DFT results

Compound	Symmetry	Functional	Result
BiSCl	Pnma	r²SCAN+rVV10	electrons per atom (filled shells, Bi 6s) 2.0; band centre from the valence band top (filled shells, Bi 6s) -9.46 eV; electrons per atom (filled shells, Bi 6p) 2.0; electrons per atom (filled shells, S 3p) 4.6; band centre from the valence band top (filled shells, S 3p) -1.79 eV; electrons per atom (filled shells, Cl 3p) 5.5
Sb2XeF12	P21	r²SCAN+rVV10	electrons per atom (filled shells, F 2p) 5.5; band centre from the valence band top (filled shells, F 2p) -2.26 eV
Ba$_2$Pd$_4$InSb$_3$	P$\bar{4}$m2	r²SCAN	electrons per atom (filled shells, Ba 5p) 6.0; band centre from the Fermi level (filled shells, Ba 5p) -13.46 eV; electrons per atom (filled shells, Pd 4d) 9.4; band centre from the Fermi level (filled shells, Pd 4d) -3.09 eV; electrons per atom (filled shells, In 5s) 1.4; band centre from the Fermi level (filled shells, In 5s) -5.46 eV
GdAg3Br6	C2	r²SCAN+rVV10	electrons per atom (filled shells, Ag 4d) 9.9; band centre from the valence band top (filled shells, Ag 4d) -2.37 eV; electrons per atom (filled shells, Gd 5d) 1.7; electrons per atom (filled shells, Gd 4f) 7.1; band centre from the valence band top (filled shells, Gd 4f) -4.94 eV; electrons per atom (filled shells, Br 4p) 5.4
La$_5$Sn$_2$O$_{12}$	C2/m	r²SCAN	electrons per atom (filled shells, Sn 5p) 0.9; band centre from the Fermi level (filled shells, Sn 5p) -3.21 eV; electrons per atom (filled shells, O 2p) 4.8; band centre from the Fermi level (filled shells, O 2p) -1.31 eV
ZnIn6Bi	C2/m	r²SCAN	electrons per atom (filled shells, Bi 6s) 1.8; band centre from the Fermi level (filled shells, Bi 6s) -10.67 eV; electrons per atom (filled shells, Bi 6p) 3.2; band centre from the Fermi level (filled shells, Bi 6p) -2.54 eV
C9H7BrCl3N3	P21	r²SCAN+rVV10	electrons per atom (filled shells, C 2p) 2.5; band centre from the valence band top (filled shells, C 2p) -5.44 eV; electrons per atom (filled shells, H 1s) 0.6; band centre from the valence band top (filled shells, H 1s) -5.29 eV; electrons per atom (filled shells, N 2p) 3.3; band centre from the valence band top (filled shells, N 2p) -4.76 eV
Ca$_2$Ni$_4$Ge$_3$P	P4mm	r²SCAN	electrons per atom (filled shells, P 3p) 4.0; band centre from the Fermi level (filled shells, P 3p) -4.46 eV
Sr$_2$P$_3$	P2$_1$/c	r²SCAN+rVV10	electrons per atom (filled shells, P 3p) 4.1; band centre from the valence band top (filled shells, P 3p) -2.47 eV
Cr$_2$VMoO$_6$	R3	r²SCAN+U	electrons per atom (filled shells, O 2p) 5.0; band centre from the valence band top (filled shells, O 2p) -4.62 eV
Na$_8$As$_2$Te	Immm	r²SCAN+rVV10	electrons per atom (filled shells, Te 5p) 5.3; band centre from the valence band top (filled shells, Te 5p) -2.60 eV
RbNaPbSe2	C2/m	r²SCAN+rVV10	electrons per atom (filled shells, Rb 4p) 6.0; band centre from the valence band top (filled shells, Rb 4p) -11.12 eV; electrons per atom (filled shells, Pb 6s) 1.9; band centre from the valence band top (filled shells, Pb 6s) -7.20 eV; electrons per atom (filled shells, Pb 6p) 1.7; electrons per atom (filled shells, Se 4p) 5.0
AcAlOsO$_6$	P312	r²SCAN	electrons per atom (filled shells, Al 3p) 0.6; band centre from the valence band top (filled shells, Al 3p) -5.06 eV; electrons per atom (filled shells, Ac 6d) 0.9; band centre from the valence band top (filled shells, Ac 6d) -4.15 eV; electrons per atom (filled shells, Ac 5f) 0.4; band centre from the valence band top (filled shells, Ac 5f) -3.56 eV
Cu$_2$MnIn	Fm$\bar{3}$m	r²SCAN	electrons per atom (filled shells, Cu 3d) 9.7; band centre from the Fermi level (filled shells, Cu 3d) -3.43 eV; electrons per atom (filled shells, Mn 3d) 5.6; band centre from the Fermi level (filled shells, Mn 3d) -3.29 eV; electrons per atom (filled shells, In 5s) 1.3; band centre from the Fermi level (filled shells, In 5s) -6.67 eV
Ba$_2$Pd$_4$In$_3$Sb	P$\bar{4}$m2	r²SCAN	electrons per atom (filled shells, Ba 5p) 6.0; band centre from the Fermi level (filled shells, Ba 5p) -13.62 eV; electrons per atom (filled shells, Pd 4d) 9.4; band centre from the Fermi level (filled shells, Pd 4d) -2.95 eV; electrons per atom (filled shells, In 5s) 1.4; band centre from the Fermi level (filled shells, In 5s) -5.49 eV
SmSnF$_7$	P2$_1$/c	r²SCAN	electrons per atom (filled shells, F 2p) 5.6; band centre from the valence band top (filled shells, F 2p) -1.48 eV
Na$_2$SrBr$_4$	Imma	r²SCAN+rVV10	electrons per atom (filled shells, Br 4p) 5.8; band centre from the valence band top (filled shells, Br 4p) -0.90 eV
CsAcTiO4	P21/m	r²SCAN	electrons per atom (filled shells, Cs 5p) 5.9; band centre from the valence band top (filled shells, Cs 5p) -6.65 eV; electrons per atom (filled shells, Ac 6d) 1.1; band centre from the valence band top (filled shells, Ac 6d) -1.71 eV; electrons per atom (filled shells, Ac 5f) 0.4; band centre from the valence band top (filled shells, Ac 5f) -1.19 eV
KYZnTe3	Cmcm	r²SCAN+rVV10	electrons per atom (filled shells, K 3p) 6.0; band centre from the valence band top (filled shells, K 3p) -13.99 eV; electrons per atom (filled shells, Y 4d) 1.9; electrons per atom (filled shells, Zn 3d) 10; band centre from the valence band top (filled shells, Zn 3d) -6.97 eV; electrons per atom (filled shells, Te 5s) 1.8
CsBiSnCl6	P312	r²SCAN+rVV10	electrons per atom (filled shells, Cs 5p) 6.0; band centre from the valence band top (filled shells, Cs 5p) -6.96 eV; electrons per atom (filled shells, Bi 6s) 2.0; band centre from the valence band top (filled shells, Bi 6s) -9.46 eV; electrons per atom (filled shells, Bi 6p) 1.8; electrons per atom (filled shells, Sn 5s) 2.0
Ba$_2$Zn(P$_3$O$_9$)$_2$(O$_2$)$_5$	C2/c	r²SCAN	electrons per atom (filled shells, O 2p) 4.6; band centre from the valence band top (filled shells, O 2p) -3.63 eV
Zr$_5$InPb$_3$	P6$_3$/mcm	r²SCAN	electrons per atom (filled shells, Zr 4d) 3.1; band centre from the Fermi level (filled shells, Zr 4d) -1.50 eV; electrons per atom (filled shells, In 5s) 1.1; band centre from the Fermi level (filled shells, In 5s) -6.02 eV; electrons per atom (filled shells, In 5p) 2.2; band centre from the Fermi level (filled shells, In 5p) -2.72 eV
CaMn2O4	Pnma	r²SCAN+U	electrons per atom (filled shells, Mn 3d) 4.9; band centre from the valence band top (filled shells, Mn 3d) -4.20 eV; electrons per atom (filled shells, O 2p) 5.2; band centre from the valence band top (filled shells, O 2p) -3.92 eV
tavorite-type V(PO$_4$)F	-	r²SCAN+U	electrons per atom (filled shells, F 2p) 5.6; band centre from the valence band top (filled shells, F 2p) -4.50 eV
V$_4$W$_2$Ga$_3$C$_3$	C2/c	r²SCAN	electrons per atom (filled shells, V 3d) 3.9; band centre from the Fermi level (filled shells, V 3d) -2.78 eV; electrons per atom (filled shells, W 5d) 4.9; band centre from the Fermi level (filled shells, W 5d) -3.97 eV; electrons per atom (filled shells, Ga 4s) 1.1; band centre from the Fermi level (filled shells, Ga 4s) -7.00 eV
BaCo2(AsO4)2	R-3	r²SCAN+U	electrons per atom (filled shells, As 4p) 1.2; band centre from the valence band top (filled shells, As 4p) -5.57 eV; electrons per atom (filled shells, O 2p) 5.1; band centre from the valence band top (filled shells, O 2p) -3.39 eV
C$_{14}$H$_{16}$N$_4$O$_3$	P$\bar{1}$	r²SCAN+rVV10	electrons per atom (filled shells, C 2p) 2.6; band centre from the valence band top (filled shells, C 2p) -5.24 eV; electrons per atom (filled shells, H 1s) 0.7; band centre from the valence band top (filled shells, H 1s) -5.33 eV; electrons per atom (filled shells, O 2p) 4.7; band centre from the valence band top (filled shells, O 2p) -3.70 eV
orthorhombic AgPdSnSe4	Imma	r²SCAN	electrons per atom (filled shells, Ag 4d) 9.8; band centre from the Fermi level (filled shells, Ag 4d) -4.20 eV; electrons per atom (filled shells, Pd 4d) 8.8; band centre from the Fermi level (filled shells, Pd 4d) -3.73 eV; electrons per atom (filled shells, Sn 5s) 1.3; band centre from the Fermi level (filled shells, Sn 5s) -8.23 eV
NaCeCl$_4$	P$\bar{1}$	r²SCAN+U	electrons per atom (filled shells, Ce 5d) 1.5; electrons per atom (filled shells, Ce 4f) 1.2; band centre from the valence band top (filled shells, Ce 4f) -0.23 eV; electrons per atom (filled shells, Cl 3p) 5.5; band centre from the valence band top (filled shells, Cl 3p) -2.91 eV
Ca2Zn	I4/mcm	r²SCAN	electrons per atom (filled shells, Zn 3d) 10; band centre from the Fermi level (filled shells, Zn 3d) -7.25 eV
Co21Ge2B6	Fm-3m	r²SCAN	electrons per atom (filled shells, B 2p) 2.8; band centre from the Fermi level (filled shells, B 2p) -4.67 eV
cubic CaTa$_2$O$_6$	-	r²SCAN	electrons per atom (filled shells, Ta 5d) 2.3; band centre from the valence band top (filled shells, Ta 5d) -3.75 eV; electrons per atom (filled shells, O 2p) 5.0; band centre from the valence band top (filled shells, O 2p) -2.31 eV